First-principles data

compound	symmetry	method	bulk modulus B [GPa]
tetragonal HfTi2Nb	P4/mmm	DFT (r2SCAN)	115